DFT results

At the r²SCAN shifted to the HSE06 gap level, the lanthanum ytterbium sulfide La2YbS4 (space group I-42d) shows a static refractive index n(0) of 2.70, an electronic contribution to the dielectric constant of 7.29, a n(589 nm) of 3.43, a Δn (long-wavelength limit) of 0.046, a birefringence value (Δn) at λ = 589 nm of 0.345 and a photon energy hν at the 1 per micron onset of direct absorption of 1.76 eV.
According to r²SCAN+rVV10 shifted to the HSE06 gap, C13H14N2O2 (space group P-1) has a static refractive index n(0) of 1.83, an electronic contribution to the dielectric constant of 3.35, a n(589 nm) of 1.96, a Δn (long-wavelength limit) of 0.583, a birefringence value (Δn) at λ = 589 nm of 0.829 and a photon energy hν at the 1 per micron onset of direct absorption of 2.60 eV.